Simulation summary

Within MS-PBEl, Ni$_5$Si (space group Cmmm) is found to have an average DOS within approximately ±0.2 eV of the Fermi level of 0.753 states/eV per atom, a spin polarisation near the Fermi level of -48.73 % and a largest local spin magnetic moment μ$_{spin}$ of 0.438 μB.

Within MS-PBEl, InAu$_2$PdSb (space group P3m1) is found to have an average DOS within approximately ±0.2 eV of the Fermi level of 0.346 states/eV per atom.

ZnV$_4$C$_2$Sb (space group P$\bar{6}$m2) was studied in r2SCAN+SOC, where its average DOS within approximately ±0.2 eV of the Fermi level equals 0.778 states/eV per atom.

Within HISS, L11 PdPt (space group R-3m) is found to have an average DOS within approximately ±0.2 eV of the Fermi level of 1.033 states/eV per atom and a ⟨v$_F$⟩ of 5.147 10⁵ m/s.

Sn$_2$SSe$_2$Te (space group P3m1) was studied in HSE06+D3(BJ), where its average DOS within approximately ±0.2 eV of the Fermi level equals 0.083 states/eV per atom.

InMg$_5$ (space group R32) was studied in HSE06 hybrid DFT, where its average DOS within approximately ±0.2 eV of the Fermi level equals 0.354 states/eV per atom.

Within rVV10, GaPd$_2$MgSr (space group I$\bar{4}$m2) is found to have an average DOS within approximately ±0.2 eV of the Fermi level of 0.475 states/eV per atom.

TaZnAl2 (space group I-4m2) was studied in PBEsol+SOC, where its average DOS within approximately ±0.2 eV of the Fermi level equals 0.340 states/eV per atom.